Compound & Space group & Theory & Average Bader volume per Tl atom [Å3] & Average Bader volume per Sr atom [Å3] & Average Bader volume per U atom [Å3] & Average Bader volume per Te atom [Å3] \\
\hline
Sr2 Te6 Tl3 U1 & C2/m & r²SCAN+rVV10 & 32.8 & 20.6 & 22.3 & 46.1 \\